DFT results

We ran rev-vdW-DF2//r2SCAN+rVV10 on the reaction SiCl2(g) → SiCl2* (addition to dangling bonds; the Si atom bridges the two sites) at the two atoms of one dimer (bare Si and bare Si) on otherwise chlorine-covered silicon (001)-(2×1) surface (slab model with a 2.36 nm² lateral cell) (remark: not checked against measurements; one of the step's bonds has already formed) and found that its pre-reaction adsorption energy, negative when bound is -1.43 eV.

When the reaction O-SiH(NMe2)2* + H2O → O-SiH(NMe2)(OH)* + HNMe2 (co-reactant's ligand exchange; following O-H* + SiH(NMe2)3 → O-SiH(NMe2)2* + HNMe2; the grafted Si is bonded to one O of the surface) on hydroxylated α-cristobalite SiO2(101) with 4.9 single silanols per nm² (slab model with a 1.63 nm² lateral cell) is calculated with ωB97M-V//r2SCAN+rVV10 with a CCSD(T) cluster correction (remark: not checked against measurements), the pre-reaction adsorption energy, negative when bound is -0.71 eV.

We ran rev-vdW-DF2//r2SCAN+rVV10 on the etch step (*GeH)(*Si)2SiH + H2O(g) → (*GeH)(*Si)SiH(OH) + *SiH (H2O breaking the Si-Si back bond) on Si0.5Ge0.5(100)-2×1 with one H saturating the dangling bond of each dimer atom (initial d(Si–H) = 1.49 Å, d(Si–Si) = 2.35 and 2.36 Å, d(Si–Ge) = 2.46 Å at the reacting Si, 2.36 Å bond cleaved, 1.22 nm² supercell) (remark: not checked against measurements; one random arrangement of the alloy) and found that its initial-state adsorption energy E_ad (negative for binding) is -0.22 eV, its reaction energy from separated reactants to product is -0.12 eV and its ΔE_rxn (separated reactants → product, best site found) is -0.16 eV.